First-principles data

Task: estimate the transition-state theory on ωB97M-V//r2SCAN+rVV10 result for tricarbonyl(cycloheptatriene)molybdenum adsorbed on a full inhibitor layer of bis(dimethylamino)dimethylsilane (bound by SiMe2(NMe2)2 + H* → SiC4H12N* + C2H7N; 2.1 per nm²), less one molecule per cell, on amorphous SiO2 with 4.1×10¹⁴ OH/cm² (1.45 nm² supercell) (remark: not checked against measurements; one patch of a glass that a learned potential made; the reference layer relaxed to a lower form; the slab has a lower form; with estimated vibrations).
Answer: Arrhenius activation energy for molecular desorption (250 °C) 0.78 eV, log10 of the first-order rate constant for molecular desorption in s⁻¹ at 150 °C 8.7, log10 of the first-order rate constant for molecular desorption in s⁻¹ at 250 °C 10.5 and log10 of the first-order rate constant for molecular desorption in s⁻¹ at 350 °C 11.7